Q: What does DFT-r2SCAN give for As occupying Si sites at the coincidence-lattice interface of B20-structured CoSi(001) against N-terminated TiN(111) (one solute per 1.15 nm² of interface, lattice-matched at 6:15 surface cells with a 0° twist, mismatch strain of 1.5% and -2.4% taken up by TiN) (remark: not checked against measurements; an idealized interface, with no sites tried inside the TiN; r2SCAN probably overstates its magnetism; may not be fully relaxed; the host has moments that may be an artifact; the interface was relaxed in a higher electronic state)?
A: The free-surface segregation energy from a substitutional site in bulk CoSi (negative if bound) (solute on the CoSi fracture surface) is -1.73 eV.